Calculated properties

Fe(110)/layered boron nitride-type BN(0001) by r2SCAN+rVV10 with HSE06 band edges → electron Schottky barrier 2.91 eV
film of YAg(110) on WO3(001) by r2SCAN+rVV10 (remark: this method failed a lab check: work of separation) → interfacial work of separation 3.04 J m⁻²
Amm2 BaTiO3(010) on P-3m1 SrMg2As2(0001) by r2SCAN+rVV10 with HSE06 band edges → valence-band edge of BaTiO3 above that of SrMg2As2 -3.31 eV, conduction-band edge of BaTiO3 above that of SrMg2As2 -1.65 eV
film of Pd(110) on Mg2Ge(111) by r2SCAN+rVV10 → closest atomic contact across the interface 2.44 Å, interface dipole 1.72 eV
ZrPt3 on Cd2SeTe(001) by r²SCAN → interfacial energy γ 1.35 J m⁻²
TlAgTe(001) on top of BAs(110) by r2SCAN+rVV10 with HSE06 band edges → valence-band edge of TlAgTe above that of BAs -0.05 eV, conduction-band edge of TlAgTe above that of BAs -0.93 eV
Ba2HfS4(001) on top of CsHgF3(100) by r2SCAN+rVV10 with HSE06 band edges → valence-band edge of Ba2HfS4 above that of CsHgF3 0.66 eV, conduction-band edge of Ba2HfS4 above that of CsHgF3 -0.05 eV
Fm-3m HoS(100) on Fm-3m TiC(100) by r2SCAN+rVV10 → interfacial work of separation 1.50 J m⁻², closest atomic contact across the interface 2.43 Å, contact potential difference Φ(HoS) − Φ(TiC) -2.30 eV
BaMg2P2(0001) on top of BaAl2O4(0001) by r2SCAN+rVV10 with HSE06 band edges → valence-band edge of BaMg2P2 above that of BaAl2O4 3.71 eV, conduction-band edge of BaMg2P2 above that of BaAl2O4 -0.17 eV
P21/c La2Si2O7(001) on P-3m1 Nd2O2Se(0001) by r2SCAN+rVV10 → interfacial work of separation 1.07 J m⁻², closest atomic contact across the interface 2.17 Å, interface dipole -0.58 eV
film of PtSb(10-10) on Ti2O(01-11) by r2SCAN+rVV10 → interfacial work of separation 2.46 J m⁻², closest atomic contact across the interface 2.43 Å, contact potential difference Φ(PtSb) − Φ(Ti2O) 1.05 eV
LaGa2 on Ge(110) by r²SCAN → interfacial energy γ 0.34 J m⁻²